Calculated properties

DFT-r2SCAN predicts that Ir substituting for W at the unstable stacking fault for 1/2[1-11] slip on (110) in W (wolfram) (Im-3m) has an iridium Bader net charge at the nearest site to the fault plane of -1.30 e, a distance between iridium and its closest atom, for Ir on the site nearest the fault plane of 2.661 Å, an iridium Bader net charge away from the fault (bulk-like site) of -1.32 e, an Ir nearest-neighbour distance far from the fault plane of 2.77 Å and a relaxation volume Ω_rel in the bulk-like region distant from the fault of -1.3 Å³.
r2SCAN+rVV10 gives the band of the Si-H stretch of SiH bonded to three C (5 modes per cell) at the reacting site before the step Si-H* + HfCl4 → Si-HfCl3* + HCl on (0001)-oriented SiC (4H polytype) with one hydrogen atom bonded to each uppermost silicon atom (lateral cell size 1.0 nm²) an average bond length for the stretching mode of 1.490 Å and a Cartesian harmonic force constant k coupling the two atoms along their bond of 15.8 eV/Å².
HSE06-D3(BJ)//r2SCAN+rVV10 gives the etch step *Zr + *OH + HCl(g) → *Zr-Cl + H2O(g) (HCl turning OH into H2O) on hydroxylated monoclinic ZrO2(001), with 7.5 bridging OH per nm² (1.07 nm² cell) (remark: not checked against measurements) an adsorption energy E_ads before reaction (negative = exothermic) of -0.41 eV, a relative energy of the separated products (separated reactants = 0) of 0.08 eV, an energy of reaction for the most favourable site examined, with reactants and products at infinite separation of -0.11 eV and an energy of the adsorbed products relative to the separated reactants of -0.99 eV.
DFT-PBEsol predicts that a substitutional boron impurity at the beryllium site (BBe) in wurtzite beryllia (q = +1) has an on-site force constant of B along the softest direction of 27.5 eV/Å², a middle eigenvalue of the on-site force-constant matrix of B of 28.3 eV/Å² and an on-site force constant of B along the stiffest direction of 28.3 eV/Å².
rev-vdW-DF2 predicts that an adlayer of HCOO on Ru(10-11) (0.93 nm² cell) has an average formation energy per adsorbate at a coverage of 7.6 nm⁻², relative to gas-phase H2O, CH4 and H2 of 0.65 eV, an average formation energy per adsorbate at a coverage of 8.6 nm⁻², relative to gas-phase H2O, CH4 and H2 of 0.99 eV and an average formation energy per adsorbate at a coverage of 10.8 nm⁻², relative to gas-phase H2O, CH4 and H2 of 1.59 eV.
LAK + Landauer transport predicts that the Σ15 (5-12)[11-2] symmetric tilt grain boundary in fcc Ir (remark: the same calculation in r2SCAN missed its lab check) has an ASR (area-specific resistance) of 0.530 fΩ m², a ⟨R⟩, average electron reflection probability of 51.6 % and a G/A (Landauer) of 0.9725 ×10¹⁵ S/m².
B3LYP-D4/C-PCM with no outer waters predicts that the [WO2Cl(OH)2(H2O)]⁻ anion in water (distorted octahedral, S = 0) has an O–H bond length of the H with the most positive partial charge of 0.972 Å, a zero-point energy (ZPE) of 150.7 kJ mol⁻¹ and a number of atoms directly bonded to the tungsten atom of 6.
transition-state theory with Eckart tunneling on ωB97M-V//ωB97X-D3(BJ) gives the gas-phase conversion of CuCl to Cu(SiH3) via silylation by Si2H6 with release of SiH3Cl (remark: not checked against measurements; overstated, as the saddle lies below the reactants) a log10 of the high-pressure-limit rate constant (cm³ molecule⁻¹ s⁻¹) at 100 °C of -10.8, a log10 of the high-pressure-limit rate constant (cm³ molecule⁻¹ s⁻¹) at 200 °C of -11.2, a log10 of the high-pressure-limit rate constant (cm³ molecule⁻¹ s⁻¹) at 300 °C of -11.5 and a log10 of the high-pressure-limit rate constant (cm³ molecule⁻¹ s⁻¹) at 400 °C of -11.7.
PBEsol + transition-state theory with r2SCAN vibrations predicts that AuAl (P21/m) (Au-rich by 0.2 at.%, β = 92°) (remark: the same calculation in r2SCAN missed its lab check on diffusion in compounds; a lower path may exist) has a Arrhenius activation energy at 300 °C of the net-transport (not tracer) diffusivity of whole formula units (across (100)) of 1.36 eV, a log10 of the net-transport (not tracer) diffusivity of whole formula units in cm²/s at 100 °C (across (100)) of -22.5, a log10 of the net-transport (not tracer) diffusivity of whole formula units in cm²/s at 300 °C (across (100)) of -16.1 and a log10 of the net-transport (not tracer) diffusivity of whole formula units in cm²/s at 400 °C (across (100)) of -14.3.
LAK on r2SCAN geometries predicts that an O atom (bonded to 2 In and 1 Ga at 1.85 to 2.13 Å) in a-InGaZnO4 cooled at a rate of 3 × 10¹² K/s (pristine, quenched model 2) (remark: such values missed their lab check; a learned potential made the glass) has a ¹⁷O quadrupolar coupling constant C_Q of 5.55 MHz.
r2SCAN ΔSCF on r2SCAN+rVV10 geometries predicts that a Cl atom (bonded to Hf; accepting an H bond from O; one of 3 alike) of intact adsorbed HfCl4 on amorphous HfO2 with a surface OH density of 6.7 nm⁻² (areal coverage of 0.84 per square nanometer) (remark: not checked against measurements; one small patch, and a learned potential made the glass) has a Cl 2p3/2 binding energy shift relative to Cl bonded to Hf in gas-phase HfCl4 of -3.06 eV, a Cl 2p3/2 BE shift, initial-state part (reference: Cl bonded to Hf in gas-phase HfCl4) of -2.02 eV and a final-state contribution to the Cl 2p3/2 core-level shift relative to Cl bonded to Hf in gas-phase HfCl4 of -1.04 eV.
r2SCAN+rVV10 predicts that one V atom on free-standing monolayer h-BN with a single N vacancy (remark: this method missed its lab check; a lower state that displaces an atom of the sheet isn't counted) has a binding energy at the most stable site, relative to the free atom (positive = bound) of 2.61 eV, an energy at the most stable site relative to bulk V of 2.30 eV and a most favourable site energy, adatom on the perfect sheet taken as zero of -1.94 eV.
ωB97M-V//ωB97X-D3(BJ) predicts that the loss of H⁻ from the loosely bound C2H3Cl⁻ complex to give CHClCH in the gas phase (parent molecule: chloroethylene) (remark: not checked against measurements; the ion is at best metastable) has a ΔE_diss(0 K) of 3.89 eV.
r2SCAN ΔSCF on r2SCAN+rVV10 geometries predicts that a surface Si atom (bonded to 4 Ni and Si, and to S of the adsorbate; level with the adsorbate-free surface's top heavy atom; one of 2 alike) beside adsorbed atomic S on bare (010) surface of NiSi (space group Pnma, b < a and b < c) (areal coverage of 0.89 per square nanometer) (remark: its lab check passed, but had no case like this; the thin slab distorts; the surface is metastable, as it has a lower form; a bond of the surface opens) has a Si 2p3/2 binding energy (referenced to the Fermi level, calibrated to one measured line) of 99.55 eV, a Si 2p3/2 binding energy shift relative to the substrate peak of -0.01 eV, a Si 2p3/2 XPS shift due to initial-state effects, measured from the substrate's own peak of -0.01 eV and a final-state contribution to the Si 2p3/2 core-level shift relative to the substrate peak of 0.00 eV.
DD-RSH-CAM + a hydrogenic model with r2SCAN's band mass predicts that an aluminum interstitial (Al_i) in GaAs (gallium(III) arsenide) (remark: a lower state may be missing; the guest may have taken a host atom's site; spin-orbit coupling matters here, and is left out; this method missed its lab check) has a (+1/0) charge transition level above the VBM of 1.57 eV and a (+1/0) charge transition level below the CBM of 0.00 eV.
DFT-r2SCAN gives an O atom (bonded to 2 In and 1 Zn; 3.10 Å from the defect) at interstitial H (charge -1; as H on metal; nearest metals In at 1.9 Å, In at 2.1 Å, Ga at 2.2 Å, Zn at 3.0 Å and Zn at 3.1 Å) in amorphous In-Ga-Zn oxide (In:Ga:Zn = 5:1:3) (remark: such values missed their lab check; a learned potential made the glass; usually not the lowest form at this charge) a ¹⁷O quadrupolar coupling constant C_Q of 4.51 MHz and an asymmetry parameter η of the electric field gradient tensor of 0.69.